Calculated properties

W-decorated Σ7 (21-30)[0001] STGB of HCP Ru, sitting substitutionally on Ru positions, solute excess counted as 1.64 solute atoms per nm²
functional: DFT-r2SCAN
minimum W-Ru internuclear distance: 2.60 Å
Q_Bader of solute W: 0.86 e
expansion normal to the boundary relative to the clean boundary: 0.02 Å